Calculated properties

Within PET-MAD-S 1.6 (machine-learned potential), an Al-on-B substitution in Sc2Rh5GaB2 in P4/mbm (1 of 8 replaced) is found to have a substitutional energy of 0.54 eV.
Within HSE06, a Br-on-C substitution in nickel carbide (Ni3C) in R-3c (1 of 8 replaced) (remark: doubtful: it includes the strain energy of another functional's geometry) is found to have a substitutional energy of 3.29 eV.
Sr4RhAg in C2/c was studied in PBEsol, where its ΘD (elastic) equals 154.8 K.
A (11-20)-oriented film of FrCrSe2 (slab thickness of about 8 Å, indexed in the ordered cell, Fr atoms nearest the surface replaced with Cs) was studied in HSE06, where its valence band maximum below the vacuum level equals 3.77 eV.
Within HSEsol, a (0001) slab of Co4Ni3 in P63/m (9.9 Å thick layer) is found to have a work function of 4.74 eV.
A neutral vacancy on the Al sublattice (site 1 of 5) in In3Al5N6P2 in P3m1 (64-atom simulation cell) was studied in PBEsol, where its density of states N(E) averaged over approximately EF ± 0.4 eV equals 0.143 states/eV per atom.
Within HSE06, a neutral Te vacancy (site 1 of 2) in Ge6SSe3Te2 in P1 (36-atom cell, from the pure elements) (remark: doubtful: it includes the strain energy of another functional's geometry) is found to have an energy of formation of 1.67 eV.
Within rVV10, a 2D sheet of AlAsSiS in P3m1 (2L) is found to have a reciprocal of the direction-averaged inverse hole effective mass of 0.180 m_0.